We ran PET-OMat-S (machine-learned potential) on Cu2In2NiRhZr2 in P-4m2, no. 115 and found that its formation energy is -0.4 eV/atom. When C4SiTa2Ti in P3m1, no. 156 (+1% biaxial strain in the (10-10) plane) is calculated with PBEsol, the volume is 13 Å³/atom.